Computed values

Compound & Symmetry & Case & measured & Functional & Result \\
\hline
4H-SiC crystal grown at 2200 °C (anion share 1) with Al incorporated at 10^20 cm⁻³ & - & - & - & our DFT code (r2SCAN) & log10 of the hole concentration in cm⁻³ 19.40; log10 of the compensating charge density in e/cm³ 15.15; thermodynamic supersaturation -0.687 eV \\
CuK$_3$O$_2$ & I4/mmm, no. 139 & - & - & r2SCAN+rVV10 & magnetic moment 0.00 μB per atom \\
half-Heusler YPdSb & F-43m & - & - & r2SCAN+rVV10 & enthalpy of formation -1.24 eV/atom \\
YKTe$_2$ & R-3m, no. 166 & - & - & r2SCAN+rVV10 & enthalpy of formation -1.67 eV/atom \\
CoLaSi$_3$ & I4mm, no. 107 & - & - & r2SCAN meta-GGA & magnetic moment 0.00 μB per atom \\
surface with H-Si-O-Si-SH dimer units & - & - & - & DFT (PBE) & strain and steric energy 0.12 eV per dimer; ionisation energy 4.93 eV \\
PtCs & P4/mmm, no. 123 & spin polarization neglected & - & DFT (PBE) & enthalpy of formation 0.49 eV/atom \\
Ca–P pair defect (host: Al$_2$Ga$_{17}$In$_{17}$N$_{36}$, thickness: 8 nm) & - & - & - & HSE06 multiphonon and radiative capture coefficients in Shockley-Read-Hall statistics & log₁₀ τ$_{SRH}$ -8.24 s \\
AgLuTe$_2$ & R3m, no. 160 & - & - & r2SCAN+rVV10 & volume per atom 30.7 Å³ per atom \\
cubic antiperovskite AuCa$_3$N(211) surface & - & - & - & r2SCAN+rVV10 & workfunction 2.57 eV \\
WO$_3$(10-10) surface & P6$_3$cm, no. 185 & - & WO3 (P21/c): electron affinity 6.4 eV & band alignment in G0W0 (on r2SCAN's bands) & G₀W₀ ionisation potential (IP) 9.47 eV; G0W0 electron affinity of the most stable surface 5.96 eV \\
RuLa$_2$I$_2$ & R3m, no. 160 & - & - & optB86b-vdW & enthalpy of formation -0.82 eV/atom \\
LaYNi4 & F-43m & - & - & r2SCAN+rVV10 & enthalpy of formation -0.30 eV/atom \\
Hg-doped InP (1×10¹⁶ cm⁻³) under +0.6% strain & - & - & - & VASP (r2SCAN) & dopant ionization energy 61.6 meV; r$_{rms}$ 1.80 nm; freeze-out temperature T$_f$ 140 K \\
{Y7Ca5}[Mg5Hf3](Si7Al5)O48:Ce & - & - & - & ΔSCF with PBEsol & emission energy E$_{em}$ 2.376 eV \\
SiO2: α-quartz with 3 O added, in charge state −2, structure 4ad790 & - & - & - & our DFT code (PBEsol) & energy relative to the initial configuration -0.48 eV \\
AlZrPd$_2$ & R-3m, no. 166 & - & - & r2SCAN meta-GGA & theoretical density 8.12 g/cm^3; energy relative to competing phases 20 meV per atom; cohesive energy 5.20 eV/atom; density of states at the Fermi level 0.50 per eV per atom \\
InCa$_2$N & Cmcm, no. 63 & - & InCa2N (orthorhombic): density 3.915 g/cm³ (single crystal, 160 K, X-ray density from lattice parameters) & r2SCAN+rVV10 & theoretical density 4.01 g/cm^3; energy relative to competing phases -17 meV per atom; cohesive energy 3.84 eV/atom; density of states at the Fermi level 0.28 per eV per atom \\
LiSi$_2$As$_3$ & Cc, no. 9 & - & - & r2SCAN meta-GGA & enthalpy of formation -0.27 eV/atom \\
Pt$_3$Hf(10-12) surface & P6$_3$/mmc, no. 194 & - & - & r2SCAN meta-GGA & workfunction 4.66 eV \\
compound SiH$_2$Cl$_2$ at 160 degrees C & - & - & - & B3LYP-D3(BJ) & E$_{TS}$ on oxide 0.45 eV; ΔE of reaction on oxide -0.41 eV \\
LuNdO$_2$Se(100) surface & Pnnm, no. 58 & - & - & r2SCAN meta-GGA & surface energy 1.03 J/m² \\
silicon alloyed with 25% germanium and grown at 900 °C with 10^19.5 gallium atoms per cubic centimeter & - & - & - & HSE (25% exact exchange in Si, 33% in Ge) & acceptor ionization energy E$_A$ 0.0410 eV \\
DyRhSn & P-62m & - & - & r2SCAN meta-GGA & theoretical density 10.21 g/cm^3; energy relative to competing phases -85 meV per atom; density of states at the Fermi level 0.61 per eV per atom \\